Calculations on HfTiPd₄O₁₂ in C2/m with r²SCAN yield an energy relative to the composition-weighted average of TiPd₂O₆ and HfPd₂O₆ in their P3̄1m forms of 7.768 meV/atom.